Computed values

crystal & system & method & remark & result \\
\hline
an O vacancy with added Cl near the interface of amorphous SiO2 on amorphous InGaZnO4 (model 2) & 2.3 Å into the amorphous InGaZnO4 from interface 1 & HISS & one site in one model; not checked against measurements & binding energy with respect to atomic Cl (positive = exothermic binding), q = +1 → +1 4.00 eV \\
a Si dangling bond (backed by three Si) with added Cl near the interface of Al2O3 on Si(001) & 0.9 Å into the Si from interface 1, the upper (001) face of Si against Al2O3 & r²SCAN & one site in one model; the site was built around H, so may be tight; a lower structure may be missing; the passivant also bonds to other atoms; not checked against measurements & binding energy with respect to atomic Cl (positive = exothermic binding), q = 0 → 0 2.63 eV; E$_{bind}$ (isolated Cl atom reference, E$_F$ = E$_{VBM}$(Si), > 0 if bound) 2.63 eV; chlorine binding energy referenced to the free atom for a Fermi level in the middle of the silicon band gap (positive when bound) 2.63 eV; binding energy relative to an isolated Cl atom with the Fermi level at the Si conduction band minimum (positive = bound) 2.25 eV \\
a Ga dangling bond (backed by three N) with added Cl near the interface of Al2O3 on Al0.25Ga0.75N(0001) & 0.8 Å into the Al0.25Ga0.75N from interface 1, the Ga face, (0001), of Al0.25Ga0.75N against Al2O3 & HSE06 & one site in one model; the site was built around H, so may be tight; a lower structure may be missing; not checked against measurements & binding energy with respect to atomic Cl (positive = exothermic binding), q = +1 → +1 0.04 eV; binding energy with respect to atomic Cl (positive = exothermic binding), q = 0 → 0 2.91 eV; Cl binding energy E$_b$ (free-atom reference, positive if bound, E$_F$ at Al$_{0.25}$Ga$_{0.75}$N midgap) 1.77 eV; binding energy relative to an isolated Cl atom with the Fermi level at the conduction band minimum of Al$_{0.25}$Ga$_{0.75}$N (positive = bound) 2.62 eV \\
Cl-decorated O vacancy near the interface of amorphous HfO$_2$ on amorphous InGa$_3$Zn$_2$O$_8$ & 0.7 angstroms inside the InGa$_3$Zn$_2$O$_8$ (amorphous) from interface 1 & HSE06 & one site in one model; a nearby site is lower; a lower state of another sort isn't counted; a lower structure may be missing; not checked against measurements & detachment energy of chlorine as a free atom when the Fermi level lies at the valence band edge of amorphous InGa$_3$Zn$_2$O$_8$ -0.26 eV; dissociation energy for release of a free Cl atom, E$_F$ at midgap of a-InGa$_3$Zn$_2$O$_8$ 1.17 eV; energy released on binding a free Cl atom, with the Fermi level at the conduction-band minimum of amorphous InGa$_3$Zn$_2$O$_8$ 2.61 eV \\
C dangling bond (backed by three C, a C on a Si site of the top layer) with added Cl near the interface of SiO2 on the polar faces of 4H-SiC (model 4) & Si-face (0001) 4H-SiC under study at interface 1 with SiO$_2$, defect depth 1.1 Å in the 4H-SiC & r²SCAN & one site in one model; the site was built around H, so may be tight; a lower structure may be missing; not checked against measurements & binding energy with respect to atomic Cl (positive = exothermic binding), q = 0 → 0 2.56 eV; energy gained on binding a free Cl atom with the Fermi level at the top of the 4H-SiC valence band 1.51 eV; Cl binding energy E$_b$ (free-atom reference, positive if bound, E$_F$ at 4H-SiC midgap) 2.56 eV; E$_{bind}$(Cl) (isolated-atom reference, exothermic positive, E$_F$ = E$_{CBM}$ of 4H-SiC) 2.56 eV \\
Ga dangling bond (backed by two As and one O) with added Cl near the interface of Al2O3 on Ga-terminated GaAs(001) & 0.5 Å from interface 2 on the GaAs side, bottom cation-terminated GaAs(001) surface in contact with Al$_2$O$_3$ & HSE06 & one site in one model; the site was built around H, so may be tight; a lower structure may be missing; not checked against measurements & binding energy with respect to atomic Cl (positive = exothermic binding), q = 0 → 0 3.63 eV; E$_{bind}$(Cl) (relative to the isolated atom, ε$_F$ at the VBM of GaAs, positive if exothermic) 2.77 eV; Cl binding energy E$_b$ (free-atom reference, positive if bound, E$_F$ at GaAs midgap) 3.39 eV; binding energy relative to an isolated Cl atom with the Fermi level at the conduction band minimum of GaAs (positive = bound) 3.44 eV \\
Cl-decorated O vacancy near the interface of amorphous HfO$_2$ on amorphous In$_2$O$_3$ & 1.3 angstroms inside the In$_2$O$_3$ (amorphous) from interface 1 & r²SCAN & one site in one model; a nearby site is lower; a lower state of another sort isn't counted; a lower structure may be missing; not checked against measurements & detachment energy of chlorine as a free atom when the Fermi level lies at the valence band edge of amorphous In$_2$O$_3$ 0.05 eV; dissociation energy for release of a free Cl atom, E$_F$ at midgap of a-In$_2$O$_3$ 0.61 eV; energy released on binding a free Cl atom, with the Fermi level at the conduction-band minimum of amorphous In$_2$O$_3$ 1.17 eV \\
Si dangling bond (backed by three O) with added Cl near the interface of nitrided SiO2 on Si(001) & 5.9 angstroms inside the SiO$_2$ (amorphous) from interface 1 & r²SCAN & one site in one model; the site was built around H, so may be tight; a lower structure may be missing; not checked against measurements & binding energy with respect to atomic Cl (positive = exothermic binding), q = 0 → 0 3.84 eV; E$_{bind}$ (isolated Cl atom reference, E$_F$ = E$_{VBM}$(Si), > 0 if bound) 3.84 eV; chlorine binding energy referenced to the free atom for a Fermi level in the middle of the silicon band gap (positive when bound) 3.84 eV; binding energy relative to an isolated Cl atom with the Fermi level at the Si conduction band minimum (positive = bound) 3.84 eV \\
Ge_db + Cl (site back-bonded to three Ge) near the interface of a HfO$_2$ film on a Ge(001) substrate & d = 0.6 Å into Ge, interface 2: lower Ge(001)/HfO$_2$ & HSE06 & one site in one model; the site was built around H, so may be tight; a lower structure may be missing; the passivant also bonds to other atoms; includes a wider rearrangement of the stack; not checked against measurements & binding energy with respect to atomic Cl (positive = exothermic binding), q = 0 → 0 3.57 eV; E$_{bind}$ (isolated Cl atom reference, E$_F$ = E$_{VBM}$(Ge), > 0 if bound) 3.53 eV; chlorine binding energy referenced to the free atom for a Fermi level in the middle of the germanium band gap (positive when bound) 3.20 eV; binding energy relative to an isolated Cl atom with the Fermi level at the Ge conduction band minimum (positive = bound) 2.86 eV \\
an O vacancy with added Cl near the interface of amorphous Al2O3 on amorphous InGaZnO4 & 0.4 Å into the amorphous Al2O3 from interface 2 & HSE06 & one site in one model; includes a wider rearrangement of the stack; an unsure charge correction; a lower structure may be missing; not checked against measurements & detachment energy of chlorine as a free atom when the Fermi level lies at the valence band edge of amorphous InGaZnO$_4$ -1.12 eV; dissociation energy for release of a free Cl atom, E$_F$ at midgap of a-InGaZnO$_4$ 0.19 eV; energy released on binding a free Cl atom, with the Fermi level at the conduction-band minimum of amorphous InGaZnO$_4$ 1.51 eV \\
Cl-decorated O vacancy near the interface of amorphous HfO$_2$ on amorphous In$_3$GaZn$_2$O$_8$ & 0.5 angstroms inside the In$_3$GaZn$_2$O$_8$ (amorphous) from interface 1 & r²SCAN & one site in one model; not checked against measurements & binding energy with respect to atomic Cl (positive = exothermic binding), q = +1 → +1 3.91 eV; energy released on binding a free Cl atom, with the Fermi level at the conduction-band minimum of amorphous In$_3$GaZn$_2$O$_8$ 3.04 eV \\
Cl-decorated O vacancy near the interface of amorphous Al$_2$O$_3$ on amorphous In$_3$GaZn$_2$O$_8$ & 0.4 angstroms inside the In$_3$GaZn$_2$O$_8$ (amorphous) from interface 1 & HISS & one site in one model; not checked against measurements & binding energy with respect to atomic Cl (positive = exothermic binding), q = +1 → +1 4.66 eV \\
V_O–Cl complex near the a-Al$_2$O$_3$/bixbyite In$_2$O$_3$(001) interface & 2.4 Å past interface 1 into the bixbyite In$_2$O$_3$ & r²SCAN & one site in one model; not checked against measurements & binding energy with respect to atomic Cl (positive = exothermic binding), q = +1 → +1 3.10 eV; binding energy with respect to free atomic chlorine (positive if bound) for E$_F$ at the valence band edge of bixbyite-type In$_2$O$_3$ 1.04 eV; energy released on binding a free Cl atom with the Fermi level in the middle of the band gap of bixbyite In$_2$O$_3$ 1.87 eV; BE w.r.t. free Cl atom (positive = bound, E$_F$ at bixbyite In$_2$O$_3$ CB edge) 2.71 eV \\
As dangling bond (backed by one Al, one Ga and one In) with added Cl near the interface of Al2O3 on As-terminated In0.5Ga0.5As(001) & interface 2: In$_{0.5}$Ga$_{0.5}$As(001)/Al$_2$O$_3$, lower In$_{0.5}$Ga$_{0.5}$As face, As termination, 0.8 Å into In$_{0.5}$Ga$_{0.5}$As & HISS & one site in one model; the defect moves or rebonds away from this site; the site was built around H, so may be tight; a lower structure may be missing; the passivant doesn't stay bonded at the defect; not checked against measurements & E$_{bind}$(Cl) (relative to the isolated atom, ε$_F$ at the VBM of In$_{0.5}$Ga$_{0.5}$As, positive if exothermic) 1.63 eV \\
near-interface Si2O≡Si• center with added Cl in HfO$_2$/Si(001) & d = 0.6 Å into Si, interface 2: lower Si(001)/HfO$_2$ & HISS & one site in one model; the site was built around H, so may be tight; a lower structure may be missing; not checked against measurements & binding energy with respect to atomic Cl (positive = exothermic binding), q = 0 → 0 4.15 eV; E$_{bind}$ (isolated Cl atom reference, E$_F$ = E$_{VBM}$(Si), > 0 if bound) 3.69 eV; chlorine binding energy referenced to the free atom for a Fermi level in the middle of the silicon band gap (positive when bound) 4.15 eV; binding energy relative to an isolated Cl atom with the Fermi level at the Si conduction band minimum (positive = bound) 4.08 eV \\
a Si dangling bond (backed by two Si and one O) with added Cl near the interface of HfO2/SiO2 on Si(001) & 0.6 Å into the Si from interface 1, the upper (001) face of Si against SiO2 & r²SCAN & one site in one model; the site was built around H, so may be tight; a lower structure may be missing; not checked against measurements & binding energy with respect to atomic Cl (positive = exothermic binding), q = 0 → 0 3.98 eV; E$_{bind}$ (isolated Cl atom reference, E$_F$ = E$_{VBM}$(Si), > 0 if bound) 3.87 eV; chlorine binding energy referenced to the free atom for a Fermi level in the middle of the silicon band gap (positive when bound) 3.98 eV; binding energy relative to an isolated Cl atom with the Fermi level at the Si conduction band minimum (positive = bound) 3.98 eV \\